Simulation summary

compound; case; method; remark; Si-H bond length, charge state 0 [Å]; ν̃_harm(Si-H), charge state 0 [1/cm]; anharmonic silicon-hydrogen stretching wavenumber, charge 0 [1/cm]; harmonic Si-D stretch wavenumber at charge state 0 [1/cm]; anharmonic Si-D stretch wavenumber at charge state 0 [1/cm]
Si dangling bond with three O back-bonds plus an added H atom near the interface between SiO2 and Si(110), model 2; a-SiO2 side of interface 1, d = 3.5 Å; r2SCAN meta-GGA; "one site in one model; this method missed its lab check"; 1.453; 2411; 2356; 1735; 1706
O vacancy with added H and F near the interface of SiO2 on the polar faces of 4H-SiC; depth 0.9 Å in a-SiO2 from interface 1, on Si-face 4H-SiC (0001); r2SCAN meta-GGA; "one site in one model; its depth differs with its charge; this method missed its lab check"; 1.449; 2406; 2345; 1731; 1699